First-principles data

VW3 intermetallic (P4/mmm) by r²SCAN → phonon-limited resistivity at 300 K 4.4 μΩ cm
AuCuAl (Ama2) by PBEsol → phonon-limited resistivity at 300 K 7.1 μΩ cm
C1 Mo2 Si2 Sr1 (P4/mmm) by PBEsol → phonon-limited resistivity at 300 K 33.5 μΩ cm
ZnCu7 intermetallic (Fm-3m) by r²SCAN → phonon-limited resistivity at 300 K 2.6 μΩ cm
Ca3Al4Sn2 intermetallic (P-62m) by PBEsol → phonon-limited resistivity at 300 K 25.9 μΩ cm
Sc2RuIn intermetallic (P4/mmm) by PBEsol → phonon-limited resistivity at 300 K 14.1 μΩ cm
CaGaSi (calcium gallium silicide) (Imma) by PBEsol → phonon-limited resistivity at 300 K 16.5 μΩ cm
BaPt3Ga2 (P6/mmm) by PBEsol → phonon-limited resistivity at 300 K 12.8 μΩ cm
Hf2TaNbN4 (P3m1) by PBEsol → phonon-limited resistivity at 300 K 57.2 μΩ cm
Mg2Sc2Cu3 (R-3m) by PBEsol → phonon-limited resistivity at 300 K 29.6 μΩ cm
MoCu2Al intermetallic (P4/mmm) by r²SCAN → phonon-limited resistivity at 300 K 20.6 μΩ cm
Ti2Au2C (titanium gold carbide) (R-3m) by r²SCAN → phonon-limited resistivity at 300 K 54.6 μΩ cm